An Y_Gd center in trigonal gadolinium aluminum silicide GdAl2Si2 in P-3m1, trigonal (1 in 6) was studied in PBEsol+U+SOC, where its density of states within about 0.4 eV of the Fermi energy equals 0.317 states/eV per atom, its net spin magnetisation per cell equals 35.58 Bohr magnetons, its largest local spin magnetic moment μ_spin equals 6.886 Bohr magnetons and its highest atom-resolved orbital moment mL in absolute value equals 0.001 Bohr magnetons.
Within HSE06, Ir substituting for Co in TaCoAl5 in P4/mmm (1 in 4) is found to have a density of states within about 0.4 eV of the Fermi energy of 0.361 states/eV per atom.
Within r2SCAN, a Ta_Sc center in rocksalt scandium monosulphide in Fm-3m, cubic (1 in 16) is found to have a density of states within about 0.4 eV of the Fermi energy of 0.556 states/eV per atom.
rhombohedral Zr-Fe-Al compound Zr2FeAl3 in R-3m, rhombohedral was studied in PBEsol+DMFT, where its largest long-lived d-shell local moment in the paramagnetic state equals 1.331 Bohr magnetons and its largest instantaneous d-electron local moment equals 2.126 Bohr magnetons.
A neutral V_O center (next to 1 Si) in monoclinic ordered Cd2Ge0.5Si0.5O4 in P2/m, monoclinic (28-atom cell) was studied in r2SCAN, where its calculated maximum gap around the Fermi energy equals 0.571 eV and its calculated energy gap between occupied and unoccupied states equals 0.191 eV.
A (11-20)-oriented surface of hexagonal scandium palladium silicide ScPdSi in P-6m2, hexagonal (6.3 Å film) was studied in r2SCAN, where its average nearest-neighbor distance equals 2.544 Å and its film thickness t from the outermost nuclear positions equals 4.371 Å.
trigonal Pd-Ni-Cu-In compound PdNiCuIn2 in P3m1, trigonal was studied in PBEsol, where its density of states within about 0.2 eV of the Fermi energy equals 0.536 states/eV per atom, its Hill shear modulus equals 32.61 GPa, its isotropic Young's modulus in the Voigt–Reuss–Hill (VRH) scheme equals 89.78 GPa, its C11 equals 171.6 GPa, its C12 equals 111.2 GPa and its C13 equals 76.73 GPa.
A C_N center (site 2 of 4) in hexagonal ordered Hf0.125Zr0.875N in P-6m2, hexagonal (12.5% C) was studied in PBEsol, where its density of states within about 0.4 eV of the Fermi energy equals 0.262 states/eV per atom.